Computed values

the gas-phase oxidative addition PtCl2(CO) + H2 → PtH2Cl2(CO) / PBE0-D3(BJ)//ωB97X-D3(BJ) (remark: the same calculation in ωB97M-V missed its lab check on activation energies) / transition-state enthalpy at 298 K (relative to the separated reactants, singlet path, step 2 of 2): -4.0 kJ/mol
SiCl$_2$N(C(CH$_3$)(NCH$_3$))(CH$_3$)* → SiClN(C(CH$_3$)(NCH$_3$))(CH$_3$)* + Cl* on the Si-terminated IrSi(011) surface (b < a < c) / r²SCAN+rVV10//rev-vdW-DF2 (remark: not checked against measurements) / reaction energy (each species adsorbed separately): -0.85 eV
BH$_2$OH adsorbed on the Ru(0001) surface / detailed balance with unit sticking on optB88-vdW//rev-vdW-DF2 (remark: the same calculation in rev-vdW-DF2 missed its lab check on binding energies) / log10 of the desorption rate constant in s⁻¹ (200 °C): -3.2 / log10 of the desorption rate constant in s⁻¹ (300 °C): 0.4 / log10 of the desorption rate constant in s⁻¹ (400 °C): 2.8
stack of MoS2, WS2 and WS2 (bottom to top) in AbA BaB CbC stacking, sites lettered from the bottom, anions in capitals, strained to a common lattice / r²SCAN+rVV10 (remark: not checked against measurements) / share of the conduction band minimum on layer 2 from the bottom: 0.00 % / share of the conduction band minimum on layer 3 from the bottom: 0.00 %
Gd-doped wurtzite GaN with Gd on 4.17% of cation sites, stress-free, one quasi-random Ga46Gd2N48 cell / DFT-PBEsol (remark: not checked against measurements) / electromechanical coupling kt²: 1.9 %
F atom transfer from adsorbed SiF$_3$ to the Si-terminated Mo$_5$Si$_3$(110) surface, leaving SiF$_2$* / r²SCAN+rVV10//rev-vdW-DF2 (remark: the same calculation in rev-vdW-DF2 missed its lab check) / activation barrier from the adsorbed reactant: 0.65 eV
HfO$_2$:Si (Pca2₁, Si on 6.25% of cation sites), stress-free, one quasi-random Hf30Si2O64 cell, lowest unconstrained path found for polarization reversal in 32 formula units / DFT (LDA) (remark: not checked against measurements; the path passes a structure below both polar states) / switching barrier: 12.5 meV per formula unit
Gd–Sc co-doped polar o-phase Hf$_{0.5}$Zr$_{0.5}$O$_2$ (Pca2_1) with Gd on 6.25% and Sc on 6.25% of cation sites, compensated by vacancies on 3.12% of O sites, stress-free, one quasi-random Hf14Zr14Gd2Sc2O62 cell, lowest unconstrained path found for polarization reversal in 32 formula units / r²SCAN+rVV10 (remark: the polar phase is strongly distorted; 4f levels left out) / volume per cation site (at the transition state): 34.00 Å³ / computed band gap (at the transition state): 4.23 eV
second transition state in the aqueous cleavage of the Si-N bond of Si(SiH3)(NH2)2-NHSiH3 (a cluster model of silicon-rich nitride) by acid hydrolysis with H3O⁺, 3 further explicit waters, etchant at 1 mol/L, associative path; at this point: H transfer / ωB97M-V/SMD//B3LYP-D4 / Si-N Wiberg bond order (bond to the leaving group): 0.77 / intrinsic atomic orbital charge on the central Si: 1.37 e / intrinsic atomic orbital charge on the leaving N: -1.17 e
In(HP$_2$O$_7$)(OH)(H$_2$O)$_3$⁻ (aq), octahedral, singlet, ligand bound by 2 phosphoryl O, protonated at phosphoryl O; ligand, in any protonation state: pyrophosphate / B3LYP-D4/C-PCM with 12 explicit outer waters / mean bond length from In to the ligand's phosphoryl O: 2.188 Å / mean bond length from In to hydroxide: 2.079 Å / mean bond length from In to water: 2.256 Å / number of hydrogen bonds donated to the outer waters: 6 / number of hydrogen bonds accepted from the outer waters: 8
amorphous 4:2:3 indium-gallium-zinc oxide, Zn atom (bonded to 4 O; to 5 O without the defect; 2.67 Å from the defect) at interstitial H (charge +1; as a hydroxyl; nearest metals Zn at 2.3 Å, In at 2.4 Å, Ga at 2.5 Å, Zn at 2.7 Å and In at 3.0 Å) / DFT-r2SCAN (remark: not checked against measurements; a learned potential made the glass; includes a lasting rearrangement of the glass; without the cell's charged background, about 0.2 eV higher per unit of positive charge; with the core hole its sign may differ) / initial-state Zn 1s binding-energy shift (relative to its element's mean in the defect-free film): 0.10 eV / initial-state Zn 1s binding-energy shift (relative to the same atom without the defect): -0.18 eV
Ru3 adsorbed on single-layer 1T-HfS$_2$, lowest flat-lying form / r²SCAN+rVV10 / shortest Ru-Ru distance within the cluster: 3.09 Å / shortest distance to a surface S atom: 2.23 Å / net Bader charge on the cluster: 0.04 e / net Hirshfeld spin moment on the cluster: 1.5 μB / adhesion energy against the free cluster frozen in this shape (positive if bound): 11.33 eV